Computed values

Q: What does DFT-PBEsol give for FeAlAu₂O₄ (R-3m, no. 166) (remark: doubtful; without LO-TO splitting)?
A: The maximum zone-center phonon frequency (no LO-TO splitting) is 709 cm⁻¹.

Task: estimate the WC result for PtS (P4₂/mmc, no. 131) ((001) plane strained biaxially by +0.75%) (remark: without LO-TO splitting).
Answer: maximum zone-center phonon frequency (no LO-TO splitting) 471 cm⁻¹

Q: What does DFT-PBEsol give for CuAuNiSn2 (P3m1) (remark: without LO-TO splitting)?
A: The maximum zone-center phonon frequency (no LO-TO splitting) is 216 cm⁻¹.

Task: estimate the SevenNet-0 (machine-learned potential) result for InMg₂Rh₃ (P4/mmm, no. 123) (remark: without LO-TO splitting).
Answer: maximum zone-center phonon frequency (no LO-TO splitting) 306 cm⁻¹

Q: What does PET-OMAD-S (machine-learned potential) give for HgPb₅SeTe₅ (P3m1, no. 156) (remark: without LO-TO splitting)?
A: The maximum zone-center phonon frequency (no LO-TO splitting) is 121 cm⁻¹.

Task: estimate the DFT-PBEsol result for HgGeTeO₆ (P312, no. 149) (remark: without LO-TO splitting).
Answer: maximum zone-center phonon frequency (no LO-TO splitting) 677 cm⁻¹

Task: estimate the DFT-PBEsol result for Al₅PtCoTa (Pmm2, no. 25) (remark: without LO-TO splitting).
Answer: maximum zone-center phonon frequency (no LO-TO splitting) 404 cm⁻¹

Q: What does rVV10 give for C₄H₃BrN₂ (P2₁/c, no. 14) (at 2 gigapascals) (remark: without LO-TO splitting)?
A: The maximum zone-center phonon frequency (no LO-TO splitting) is 3106 cm⁻¹.

Q: What does SevenNet-l3i5 (machine-learned potential) give for Mg₂Hg₅Se₇ (R-3m, no. 166) (remark: without LO-TO splitting)?
A: The maximum zone-center phonon frequency (no LO-TO splitting) is 251 cm⁻¹.

Task: estimate the SevenNet-l3i5 (machine-learned potential) result for La₃SO₃ (R-3, no. 148) (remark: without LO-TO splitting).
Answer: maximum zone-center phonon frequency (no LO-TO splitting) 407 cm⁻¹

Task: estimate the PET-MAD-S 1.6 (machine-learned potential) result for RbGeCl₃ (Amm2, no. 38) (remark: without LO-TO splitting).
Answer: maximum zone-center phonon frequency (no LO-TO splitting) 286 cm⁻¹

Q: What does rev-vdW-DF2 give for In₂SeS (P2₁/m, no. 11) (remark: without LO-TO splitting)?
A: The maximum zone-center phonon frequency (no LO-TO splitting) is 274 cm⁻¹.

Task: estimate the MACE-MPA-0 (machine-learned potential) result for Os₃Mo (Pmmn, no. 59) (remark: without LO-TO splitting).
Answer: maximum zone-center phonon frequency (no LO-TO splitting) 195 cm⁻¹

Task: estimate the SevenNet-0 (machine-learned potential) result for Cu3In2Sn (Amm2) (remark: without LO-TO splitting).
Answer: maximum zone-center phonon frequency (no LO-TO splitting) 172 cm⁻¹

Task: estimate the PET-OMat-S (machine-learned potential) result for BiCs₃As₆Se₁₂ (P-3, no. 147) (remark: without LO-TO splitting).
Answer: maximum zone-center phonon frequency (no LO-TO splitting) 273 cm⁻¹

Q: What does SevenNet-0 (machine-learned potential) give for Gd2Pt5Si2 (P4/mmm) (remark: without LO-TO splitting)?
A: The maximum zone-center phonon frequency (no LO-TO splitting) is 439 cm⁻¹.